Computed values

bare Cu(111) versus amorphous HfO2 with 6.7 OH per nm², initial uptake of methoxo(methyl)bis(methylcyclopentadienyl)hafnium after the inhibitor 3-hexyne (100 Pa; a full layer wherever it stays), precursor at 10 Pa
functional: transition-state theory on rev-vdW-DF2//r2SCAN+rVV10 (no better than guessing on published processes)
remark: this method missed its lab check on sticking probabilities; first steps on ideal surfaces, not a film's selectivity; one patch of a glass that a learned potential made; the limits are for a further step that takes 1 s or no time; this approach missed its lab check on selectivity; uptake on Cu(111) is rough; uptake on HfO2 may be too low
minimum log10 ratio of the uptake rate on Cu(111) to that on HfO₂ at 150 °C: -7.8
minimum log10 ratio of the uptake rate on Cu(111) to that on HfO₂ at 350 °C: -5.3
log10(uptake rate on Cu(111) / uptake rate on HfO₂) at 150 °C, upper limit: 0.4
log10(uptake rate on Cu(111) / uptake rate on HfO₂) at 350 °C, upper limit: 0.3